Al₃Hf₂Ti₂ (space group P6/mmm, hexagonal), +3% uniaxial strain along [1-100], other dimensions held / SevenNet-l3i5 (machine-learned potential) / energy relative to the unstrained structure 9.264 meV/atom / uniaxial stress σ (positive in tension) 5.239 GPa
TiCoAgAl (space group I-4m2) / vdW-DF-cx / lowest zone-center optical phonon frequency (negative if imaginary) 86.77 cm^-1
Al₃CoTa₂ (space group P6₃/mmc, hexagonal) / MACE-MPA-0 (machine-learned potential) / isotropic shear modulus μ (Hill approximation) 102.4 GPa / modulus of elasticity (Hill average) 259.8 GPa / C11 318.6 GPa / C12 117.0 GPa / C13 117.8 GPa / C33 338.7 GPa
Lu₂O₇TaY (space group Cmcm, orthorhombic), +2.25% biaxial strain in the (001) plane / HSE06 / theoretical electronic band gap 5.00 eV